First-principles data

crystal & space group & method & result \\
\hline
CaPtO$_{3}$ & Cmcm, orthorhombic & r2SCAN+rVV10 & mass per unit volume 8.32 g/cm3; energy above the lowest-energy combination of other phases -36 meV per atom; energy of cohesion 5.23 eV/atom \\
Mn6Be7 & I4/mmm & r²SCAN & mass per unit volume 5.01 g/cm3; energy above the lowest-energy combination of other phases 78 meV per atom; energy of cohesion 3.65 eV/atom; DOS at the Fermi level 0.30 per eV per atom \\